Zr3PtS6Se2 [No. 12]
functional: HSE06
calculated smallest valence-to-conduction band gap at the same k-point: 1.329 eV

CaMn2P2 [No. 139], biaxial ε∥ = +0.5%, (001) plane
functional: r2SCAN
magnetization M: 0.58 μ_B/atom